DFT results

Within r2SCAN meta-GGA, a neutral iridium-on-tungsten antisite in orthorhombic NbWIr2 [Pmmm] (periodic cell with 32 atoms) is found to have a mean outward shift of the defect site's first shell of neighbours of -0.015 Å and a largest shift of a host atom of 0.039 Å.
Within r2SCAN meta-GGA, a neutral oxygen vacancy (site 4 of 4) in orthorhombic magnesium metasilicate [Imm2] (periodic cell with 30 atoms) is found to have a mean outward shift of the defect site's first shell of neighbours of -0.079 Å and a largest shift of a host atom of 0.173 Å.
A neutral mercury vacancy (site 3 of 3) in trigonal Hg3Zn5S7Se [P3m1] (periodic cell with 48 atoms) was studied in r2SCAN meta-GGA, where its mean outward shift of the defect site's first shell of neighbours equals -0.278 Å and its largest shift of a host atom equals 0.305 Å.
A neutral molybdenum-on-tantalum antisite (site 3 of 3) in tetragonal Ta5Mo3 [P4/mmm] (periodic cell with 32 atoms) was studied in r2SCAN meta-GGA (remark: doubtful: the result may have an error that comes from the set-up or the analysis), where its mean outward shift of the defect site's first shell of neighbours equals -0.014 Å.
A neutral iron vacancy (site 4 of 5) in orthorhombic Fe7Co [Pmmm] (periodic cell with 32 atoms) was studied in r2SCAN meta-GGA, where its mean outward shift of the defect site's first shell of neighbours equals -0.101 Å and its largest shift of a host atom equals 0.134 Å.
A neutral cesium vacancy in hexagonal CsGdS2 [P63/mmc] (periodic cell with 32 atoms) was studied in DFT (PBEsol), where its mean outward shift of the defect site's first shell of neighbours equals 0.058 Å and its largest shift of a host atom equals 0.062 Å.
Within r2SCAN meta-GGA, a neutral gold-on-palladium antisite (site 5 of 5) in tetragonal Pd12Au3Sb [P4/mmm] (periodic cell with 32 atoms) is found to have a mean outward shift of the defect site's first shell of neighbours of 0.021 Å and a largest shift of a host atom of 0.096 Å.
Within r2SCAN meta-GGA, a neutral selenium-on-palladium antisite in orthorhombic PdCu2Se4 [Imma] (periodic cell with 28 atoms) is found to have a mean outward shift of the defect site's first shell of neighbours of 0.120 Å and a largest shift of a host atom of 0.130 Å.
A neutral phosphorus-on-arsenic antisite (site 3 of 4) in orthorhombic InGa5P2As4 [Pmm2] (periodic cell with 24 atoms) was studied in r2SCAN meta-GGA, where its mean outward shift of the defect site's first shell of neighbours equals -0.058 Å and its largest shift of a host atom equals 0.060 Å.
Within r2SCAN meta-GGA, a neutral magnesium vacancy (next to 1 Ca, 5 Mg and 4 Rh) in monoclinic CaMg8Rh4 [C2/m] (periodic cell with 26 atoms) is found to have a mean outward shift of the defect site's first shell of neighbours of -0.087 Å and a largest shift of a host atom of 1.804 Å.
A neutral palladium vacancy (site 5 of 5) in tetragonal TiPd14Sn [P4/mmm] (periodic cell with 32 atoms) was studied in r2SCAN meta-GGA, where its mean outward shift of the defect site's first shell of neighbours equals -0.047 Å and its largest shift of a host atom equals 0.099 Å.
Within r2SCAN meta-GGA, a neutral zirconium-on-hafnium antisite in hexagonal HfZrSnN [P-6m2] (periodic cell with 32 atoms) is found to have a mean outward shift of the defect site's first shell of neighbours of 0.045 Å and a largest shift of a host atom of 0.045 Å.
Within r2SCAN meta-GGA, a neutral indium vacancy in tetragonal Mg2TiRh4In [P4/mmm] (periodic cell with 32 atoms) is found to have a mean outward shift of the defect site's first shell of neighbours of -0.011 Å and a largest shift of a host atom of 0.080 Å.
Within r2SCAN meta-GGA, a neutral Tl-on-Ca antisite in CaTl3 [Pm-3m] (32-atom cell) is found to have a mean outward shift of the defect site's first shell of neighbours of 0.022 Å and a largest shift of a host atom of 0.022 Å.
A neutral nickel vacancy (next to 4 Ni and 8 Pt) in tetragonal MnPt4Ni5 [P4/m] (periodic cell with 30 atoms) was studied in DFT (PBEsol), where its mean outward shift of the defect site's first shell of neighbours equals -0.017 Å and its largest shift of a host atom equals 0.035 Å.
Within r2SCAN meta-GGA, a neutral cobalt vacancy (next to 4 Al, 4 Co and 4 W) in tetragonal TiWCo3Al3 [P-4m2] (periodic cell with 32 atoms) is found to have a mean outward shift of the defect site's first shell of neighbours of 0.014 Å and a largest shift of a host atom of 0.102 Å.
Within r2SCAN meta-GGA, a neutral Mo-on-Nb antisite in NbWMo6 [P4/mmm] (32-atom cell) is found to have a mean outward shift of the defect site's first shell of neighbours of -0.020 Å and a largest shift of a host atom of 0.020 Å.
Within r2SCAN meta-GGA, a neutral chromium vacancy (8-fold site) in tetragonal Cr8Ru [I4/mmm] (periodic cell with 27 atoms) is found to have a mean outward shift of the defect site's first shell of neighbours of 0.006 Å and a largest shift of a host atom of 0.026 Å.
A neutral N vacancy (next to 4 Cr, 1 Mo and 1 Ta) in TaMo2CrN2 [P4mm] (24-atom cell) was studied in r2SCAN meta-GGA (remark: doubtful), where its mean outward shift of the defect site's first shell of neighbours equals -0.001 Å and its largest shift of a host atom equals 0.144 Å.
Within r2SCAN meta-GGA, a neutral Ca-on-Mg antisite (12-fold site) in CaMg6Cu6 [P6/mmm] (39-atom cell) is found to have a mean outward shift of the defect site's first shell of neighbours of 0.069 Å and a largest shift of a host atom of 0.093 Å.
Within r2SCAN meta-GGA, a neutral iron-on-manganese antisite (14-fold site) in tetragonal YMn8Fe4 [I4/mmm] (periodic cell with 26 atoms) is found to have a mean outward shift of the defect site's first shell of neighbours of -0.082 Å and a largest shift of a host atom of 0.082 Å.
Within r2SCAN meta-GGA, a neutral Ni-on-Mo antisite in double perovskite Ba2MoNiO6 [Fm-3m] (40-atom cell) (remark: not the ground state) is found to have a mean outward shift of the defect site's first shell of neighbours of 0.110 Å and a largest shift of a host atom of 0.110 Å.
Within r2SCAN meta-GGA, a neutral cadmium vacancy (site 1 of 3) in rhombohedral Cd3InAlO6 [R3m] (periodic cell with 33 atoms) is found to have a mean outward shift of the defect site's first shell of neighbours of 0.317 Å and a largest shift of a host atom of 0.402 Å.
Within r2SCAN meta-GGA, a neutral Sn-on-Si antisite (site 4 of 5) in Sn2Si5C [Pm] (32-atom cell) is found to have a mean outward shift of the defect site's first shell of neighbours of 0.310 Å and a largest shift of a host atom of 0.485 Å.
A neutral tin vacancy (next to 3 Ge and 1 Sn) in monoclinic Sn3Ge3Si10 [Cm] (periodic cell with 32 atoms) was studied in r2SCAN meta-GGA, where its mean outward shift of the defect site's first shell of neighbours equals -0.361 Å and its largest shift of a host atom equals 0.533 Å.
A neutral magnesium vacancy in tetragonal MgZnO2 [P-4m2] (periodic cell with 32 atoms) was studied in r2SCAN meta-GGA, where its mean outward shift of the defect site's first shell of neighbours equals 0.340 Å and its largest shift of a host atom equals 0.384 Å.
A neutral tantalum-on-niobium antisite in orthorhombic Ta3Nb2Fe [Cmmm] (periodic cell with 24 atoms) was studied in r2SCAN meta-GGA, where its mean outward shift of the defect site's first shell of neighbours equals -0.003 Å and its largest shift of a host atom equals 0.016 Å.
A neutral molybdenum-on-rhenium antisite (next to 6 S) in monoclinic MoReS3Se [Cm] (periodic cell with 24 atoms) was studied in r²SCAN+D3(BJ), where its mean outward shift of the defect site's first shell of neighbours equals 0.019 Å and its largest shift of a host atom equals 0.110 Å.
A neutral As vacancy (next to 4 Al) in Ga2Al4As3Sb3 [P3m1] (48-atom cell) was studied in r2SCAN meta-GGA, where its mean outward shift of the defect site's first shell of neighbours equals -0.322 Å and its largest shift of a host atom equals 1.017 Å.
Within r2SCAN meta-GGA, a neutral magnesium vacancy in monoclinic MgVSiO5 [Cc] (periodic cell with 32 atoms) is found to have a mean outward shift of the defect site's first shell of neighbours of 0.175 Å and a largest shift of a host atom of 0.308 Å.
Within r2SCAN meta-GGA, a neutral germanium-on-titanium antisite (site 1 of 2) in orthorhombic Ti3NbGe8 [C222] (periodic cell with 24 atoms) is found to have a mean outward shift of the defect site's first shell of neighbours of 0.079 Å and a largest shift of a host atom of 0.105 Å.
Within r2SCAN meta-GGA, a neutral silicon vacancy (site 1 of 3) in monoclinic Sn4Ge3Si3 [Cm] (periodic cell with 30 atoms) is found to have a mean outward shift of the defect site's first shell of neighbours of -0.510 Å and a largest shift of a host atom of 1.692 Å.